[PBEsol] Ti diffusion along the Σ7 (321)[-111] symmetric tilt grain boundary in fcc Al (remark: the same calculation in r2SCAN missed its lab check; metastable, as the host can rebuild around the defect): migration barrier of the pair of substitutional Ti and a vacancy on Al sites (along [-111]) = 1.10 eV, migration barrier of the pair of substitutional Ti and a vacancy on Al sites (along [1-45]) = 1.10 eV